Ba2TiRuO6 in P4/mmm, no. 123, N on the O site (next to 2 Ru), substitution level 1/18 by PBEsol => substitution energy E_sub 2.21 eV
Fr2WF6 in Fm-3m, no. 225 by r2SCAN => a 9.270 Å
Ba2CaYTe4 in P2/m, neutral Te vacancy (next to 3 Ba, 2 Ca and 1 Y), 32-atom cell, from the pure elements by MACE-MPA-0 (machine-learned potential) => energy of formation 4.05 eV
Cs2MgFeH6 in P-3m1 by HSE06 => elastic modulus C44 7.33 GPa, Poisson's ratio (Voigt–Reuss–Hill average) 0.250, isotropic aggregate V_P 3.344 km/s, transverse acoustic velocity v_T in polycrystalline form 1.930 km/s, Debye temperature (elastic) 250.6 K
GaPt3Ag12 in Im-3m, no. 229 by r2SCAN => theoretical density 12.11 g/cm3, average nearest-neighbor distance 2.869 Å, a 8.116 Å, average bond length from Pt to its 12 closest atoms 2.870 Å, average bond length from Ga to its 12 closest atoms 2.869 Å
CaLaCo4Ge4 in P4/mmm, (101) surface, 7.4 Å film by PBEsol => surface energy γ 1.59 J/m^2
TiTaFeCo in F-43m, no. 216, neutral Ta-on-Fe antisite defect, 32-atom supercell, elemental reference states by SevenNet-0 (machine-learned potential) => energy of formation 1.56 eV
ordered LiBr0.5I0.5 (110) surface in I-42d, no. 122, film 4.3 angstroms in thickness by HSEsol => EA 1.82 eV
Ir3PtAl4 (110) surface in P4/mmm, no. 123, film 8.2 angstroms in thickness by r²SCAN+SOC => work function Φ 5.05 eV
MnPdP in P4/nmm, no. 129, neutral P vacancy, 24-site supercell by TM => density of states within about 0.4 eV of the Fermi energy 0.481 states/eV per atom, DOS spin polarization near E_F -26.22 %, net μ_spin per cell 18.33 μ_B, maximum spin magnetic moment on a single atom 2.576 μ_B
Sc5Rh6Ga in Immm, no. 71, neutral Sc vacancy (site 2 of 3), 24-site supercell by HSE06 => density of states within about 0.4 eV of the Fermi energy 0.253 states/eV per atom
NiPS in P21/c, (110) surface, 7.7 Å film by r²SCAN+rVV10 => density of states within about 0.2 eV of the Fermi energy 0.410 states/eV per atom
B2PAs (110) surface in I-42d, no. 122, film 6.6 angstroms in thickness by HSE06 => ionization potential (IP) 6.04 eV
Cs2LiAgBr2Cl2 in Pmm2, no. 25 by M11 => strong-absorption onset (α = 10 μm⁻¹) 9.722 eV, reflectivity at 589 nm 4.299 %, n(589 nm) 1.523, optical constant k at λ = 589 nm 0.000, n(193 nm) 1.606, optical constant k at λ = 193 nm 0.000
ZrFe4P2 in P42/mnm, no. 136, neutral Fe-on-Zr antisite defect, 28-site supercell by r2SCAN => density of states within about 0.4 eV of the Fermi energy 0.625 states/eV per atom, DOS spin polarization near E_F -36.20 %, net μ_spin per cell 40.94 μ_B, maximum spin magnetic moment on a single atom 3.279 μ_B
MnCoGe (010) surface in Pnma, no. 62, film 3.7 angstroms in thickness by HSEsol => magnetic moment per atom 1.97 Bohr magnetons per atom